{"compound": "La2PSe", "space_group": "P4/mmm", "method": "DFT (LDA)", "atomic volume [Å3/atom]": 26.6}
{"compound": "Ru5Pt", "space_group": "P-6m2", "method": "DFT-PBEsol", "electronic density of states near the Fermi level (within about 0.2 eV) [states/eV per atom]": 0.908, "shear modulus (VRH average) [GPa]": 170.5, "Hill-averaged Young's modulus [GPa]": 437.0, "C11 [GPa]": 589.9, "C12 [GPa]": 206.8, "C13 [GPa]": 198.9}